Simulation summary

[LDA on r²SCAN+rVV10 geometries] free-standing HfO2 slab (parent phase: tetragonal P42/nmc, orientation: (101), cation layers: 6), indexed on a 3.6 × 3.6 × 5.2 Å cell, with 2 H2O taken up on each face, doped with 1 Si for Hf per 45 Å² cell, dopants in the outermost cation layer at the face with the lower vacuum level before doping (remark: the same calculation in r2SCAN+rVV10 missed its lab check; includes the doped film's leaving its phase): segregation energy, E(Si at this site) − E(Si at slab center) = -0.320 eV per Si
[r²SCAN+rVV10] freestanding ZrO2 membrane with (111) faces and 6 cation layers, derived from the polar oIII polymorph (Pca2_1), polar axis c, with 1 × (OH⁻ added on the positive face and H⁺ added on the negative face), doped with 1 Si for Zr per 46 Å² cell, dopants in the outermost cation layer at the polarization's negative face (remark: this method missed its lab check; includes a lasting rearrangement of the host): segregation energy, E(Si at this site) − E(Si at slab center) = -1.385 eV per Si